revPBE gives Zn2EuPAs (space group #156) (remark: doubtful) a DOS near E_F (about ±0.2 eV) of 0.297 states/eV per atom and an electron spin polarization in an energy window around E_F of 87.07 %.
LDA gives NbV2C3 (space group #164) a N(E_F) of 0.505 states/eV per atom.
CHGNet 0.3.0 (machine-learned potential) predicts that ordered Ga1.5Al0.5O3 (space group #8) (+3.6% uniaxial deformation along [100]) has a strain energy of 4.896 meV atom⁻¹ and a σ_uniaxial (tensile > 0) of 4.141 GPa.
rev-vdW-DF2 predicts that δ-niobium mononitride (at 5 gigapascals) has a ⟨v_F⟩ of 8.702 10⁵ m/s.
PBEsol gives AlGa2P2As (space group #156) (-1% uniaxial deformation along [1-100]) a V/N of 20.9 Å3/atom.
r2SCAN predicts that CuAlCl4 (copper(I) tetrachloroaluminate) (space group #10) (remark: doubtful) has an orientationally averaged effective hole mass (harmonic average) of 4.947 m0.
PBEsol predicts that AuNiO2 (space group P-4m2) (+3.6% uniaxial strain along [110]) has a unit cell dimension a of 2.938 Å, a c-axis length of 11.01 Å, a density of 10.07 g/cm^3, an avg. NN distance r_NN of 1.984 Å, a minimum first-shell coordination distance d_min of Au of 2.144 Å and a d_max from Au to its first coordination shell of 2.148 Å.
RPBE+D3 gives a sheet of GeSSe (remark: doubtful) an ionization potential of 5.60 eV.
LDA gives InCuAg (space group #156) a DOS near E_F (about ±0.2 eV) of 0.307 states/eV per atom.
LDA gives Sc2YAs3 (space group #123) a formation energy from the elements of -1.48 eV atom⁻¹.
PBE predicts that CrNi6Al (space group P4/mmm) has a total magnetic moment per atom of 0.17 μB/atom.
PBEsol predicts that Cd3SeTe2 (space group #44) has an orientationally averaged effective hole mass (harmonic average) of 0.124 m0.